DFT results

Formula & Symmetry & Case & Theory & Electron affinity (EA) [eV] \\
\hline
zinc(II) chloride & R-3m & two-dimensional crystal, 1 layer thick & rev-vdW-DF2 & 3.5 \\